Computed values

Calculations on lithium calcium thorium telluride (Li2CaThTe4) (#10) with r²SCAN+rVV10 yield a VB1–VB2 splitting of 0.11 eV.

Calculations on CLa2Mn2Si2 (#12) with r2SCAN yield a band center ε_3p − E_F of occupied Si states of -2.51 eV, a C 2p PDOS per atom integrated over occupied states of 3.2 and a band center ε_2p − E_F of occupied C states of -3.36 eV.